Computed values

According to PBEsol, YAlPAs [Cc] has a lowest zone-center optical phonon frequency (negative if imaginary) of 82.92 cm⁻¹.
According to SevenNet-l3i5 (machine-learned potential), MgTaCu4 [F-43m] has a lowest zone-center optical phonon frequency (negative if imaginary) of 76.62 cm⁻¹.
At the PBEsol level, CaHgI2 [R-3m] shows a lowest zone-center optical phonon frequency (negative if imaginary) of 19.08 cm⁻¹, an ε∞ (isotropic average) of 4.180, a mean long-wavelength refractive index of 2.044 and a birefringence (ne − no) of 0.044.
According to rVV10, 4Hb-TaS2 [P63/mmc] (+0.5% biaxial strain in the (0001) plane) has a lowest zone-center optical phonon frequency (negative if imaginary) of 18.81 cm⁻¹.